First-principles data

Crystal  System  Theory  Remark  Result
hydroxylated anatase TiO₂(001) at a terminal OH coverage of 4.7 nm⁻²  surface Ti atom (bonded to 5 O, and to N of the adsorbate; 1.6 Å below the adsorbate-free surface's top heavy atom) beside intact adsorbed HNMe2, areal coverage of 0.78 per square nanometer  HSE06 ΔSCF on r2SCAN+rVV10 geometries  the real surface's full reconstruction is left out; at best metastable, as a reacted form is lower; less sure for a transition metal in a compound  binding energy offset of the titanium 2p3/2 photoemission peak from the substrate's own peak -0.23 eV
interstitial O near the a-La₂O₃/a-SiO₂ interface  4.4 Å into the amorphous La2O3 from interface 1, bonded to 2 La + 1 Si at charge +2, bonded to 2 La + 1 Si at charge -2, Fermi level at the VBM of amorphous La2O3, against O2 molecules  HISS  one site in one model; includes a wider rearrangement of the stack; the defect moves or rebonds away from this site; not converged with the cell's size; its depth differs with its charge; not checked against measurements  E_f (q = +1) -1.46 eV
rhombohedral MoS₂  Er-for-Mo substitution  G₀W₀@r2SCAN + r2SCAN+rVV10 relaxation energies  a charge may not be stable; an unsure finite-size correction; not converged with the cell's size; not checked against measurements; 4f levels left out  (2−/3−) level relative to the valence band maximum 1.32 eV
reaction NiCl2* + SiI3* → NiCl* + SiClI3* on Ni/Si-terminated NiSi(010) (axes b < a < c)  -  rev-vdW-DF2  this method missed its lab check; an adsorbate has partly split; a reactant or product has no intact minimum; further bonds break past the saddle  ETS − EIS, with the reactants adsorbed separately as the initial state 0.27 eV